Simulation summary

1. oxygen vacancy (V_O) close to the interface between amorphous Al2O3 and amorphous InGaZn4O7, distance from interface 1 into the amorphous Al2O3: 0.7 Å: hybrid DFT (HSE06) (remark: one site in one model; one charge is only metastable; includes a wider rearrangement of the stack; a lower structure may be missing; this method missed its lab check) thermodynamic transition level ε(+2/+1) relative to the valence band maximum of amorphous InGaZn4O7 3.93 eV, thermodynamic transition level ε(+2/0) relative to the valence band maximum of amorphous InGaZn4O7 3.21 eV
2. In_Hf near the a-HfO2/a-InGaZn4O7 interface, interface 1, depth 0.7 Å into a-HfO2, 5 oxygen neighbors: TASK (remark: one site in one model; a metastable level in HSE06; the same calculation in HSE06 missed its lab check) thermodynamic transition level ε(+1/0) relative to the valence band maximum of amorphous InGaZn4O7 0.49 eV, thermodynamic transition level ε(0/-1) relative to the valence band maximum of amorphous InGaZn4O7 0.51 eV